Compound; Space group; Case; Theory; Remark; Result; lab value
GaAs; -; (110) film, about 10 Å thick, with Sb for the outermost As; PBEsol; -; "mean distance to the nearest neighbour 2.462 Å; height between the outermost atoms 8.949 Å; distance from a replaced site to the nearest atom of the rest of the film 2.570 Å"; -
quartz-type germanium(IV) oxide(0001) surface; -; 5.7-Å-thick slab; PBE0@PBE; -; ionization potential 9.89 eV; -
NiFe; Cmmm; (010) surface, 21.5 Å film; PBE; -; work function 4.61 eV; -
cubic strontium difluoride(110) surface; -; 8.2-Å-thick slab; PBEsol; -; ionization potential 6.61 eV; SrF2 (Fm-3m): ionisation energy 10.96 eV (printed as work function, counted from valence band top)
barium silicide Ba₅Si₃; #130; La_Ba (13-fold site), 1-in-20 replacement; revPBE; doubtful: it includes the strain energy of another functional's geometry; substitution energy -0.08 eV; -
scandium sesquitelluride; #166; two-dimensional crystal, 1L nanosheet; PBE+D3(BJ); -; cleavage energy 0.44 J/m²; -
cadmium mercury zinc telluride CdHgZnTe₃; #44; -; WC; -; hole mass (harmonic mean over directions) 0.089 m_e; -
Al₂InGa₂P₃As₂; #8; -; SevenNet-0 (machine-learned potential); -; energy of formation -0.43 eV per atom; -